DFT results

[r2SCAN+rVV10] polar orthorhombic HfO2 (space group 29) with cation-site Mg at 3.12% and compensating O vacancies on 1.56% of the O sublattice, (111) growth plane, -1% biaxial strain, disorder represented by a single quasi-random Hf31MgO63 supercell: average Born effective charge of Mg = 2.26 e, average Born effective charge of Hf = 5.17 e, average Born effective charge of O = -2.58 e